Calculated properties

r2SCAN+rVV10 run on borosilicate glass (Si30B8O72 model, Si:B = 15:4), reaction Si-O + H2 → Si-H + H-O of one molecule with one Si-O bond, after reaction at a typical 1.62 Å bond between the Si under attack (4 O neighbors) and the leaving O (2 Si neighbors, bond angle 136°) (remark: the glass is a bond-switching model) finished: distance of the departing oxygen atom from the attacked silicon atom = 2.91 Å, Si–H distance (attacked atom to the molecule's attacking atom) = 1.46 Å, H(attacking)–H(transferred) distance = 3.36 Å, O(leaving)–H(transferred) distance = 0.97 Å
r2SCAN+rVV10 run on Al2SiO5 (amorphous), reaction Si-O + HCl → Si-Cl + H-O of one molecule with one Si-O bond, one low-TS site: 1.57 Å Si–O bond, target Si with 4 O nearest neighbours, departing O with 1 Si and 1 Al nearest neighbours at an angle of 134° to the bond, pre-reaction complex (remark: a learned potential made the glass; other bonds change too) finished: distance of the departing oxygen atom from the attacked silicon atom = 1.60 Å, r(Si_attacked–Cl_molecule) = 3.52 Å, distance of the transferred hydrogen atom from the molecule's chlorine atom = 1.35 Å, O(leaving)–H(transferred) distance = 1.48 Å